DFT results

PBE+D3 predicts that CuBi (P63/mmc, #194) has a formation energy from the elements of 0.14 eV atom⁻¹.
PBE+D3(BJ) gives 10H-lead(II) iodide (P3m1, #156) a formation energy from the elements of -0.93 eV atom⁻¹. Measurements on PbI2 (P-3m1) find a formation enthalpy of -41.77 kcal/mol (298 K).
DFT (r2SCAN) predicts that rutile MoO2 (P42/mnm) (remark: doubtful: it includes the strain energy of another functional's geometry) has a formation energy from the elements of -2.06 eV atom⁻¹. Experiment gives it a formation enthalpy of -130 kcal/mol (tetragonal, TiO2 type, 298 K).
DFT-PBE gives HfTiMo2Si4 (Pmm2, #25) a formation energy from the elements of -0.33 eV atom⁻¹.
DFT-PBE gives W2SiGe3 (Amm2, #38) a formation energy from the elements of -0.02 eV atom⁻¹.
r2SCAN+rVV10+SOC predicts that BiSbTe3 (P2/m) (remark: doubtful: it includes the strain energy of another functional's geometry) has a formation energy from the elements of -0.15 eV atom⁻¹.
SevenNet-l3i5 (machine-learned potential) gives ScAlN2 (C2/m, #12) a formation energy from the elements of -1.49 eV atom⁻¹.
DFT-PBEsol gives Ga4AlP2As3 (R3m, #160) a formation energy from the elements of -0.36 eV atom⁻¹.
SCAN gives a sheet of Zr2SnPtSe8 (remark: doubtful: it includes the strain energy of another functional's geometry) a formation energy from the elements of -0.87 eV atom⁻¹.
r2SCAN+rVV10 gives Sb4Se3S3 (Cm, #8) (remark: doubtful: it includes the strain energy of another functional's geometry) a formation energy from the elements of -0.28 eV atom⁻¹.
DFT-PBE predicts that VTaO4 (Pmn21, #31) has a formation energy from the elements of -2.63 eV atom⁻¹.
vdW-DF predicts that SbNbS4 (P-6m2, #187) (remark: doubtful: it includes the strain energy of another functional's geometry) has a formation energy from the elements of -0.50 eV atom⁻¹.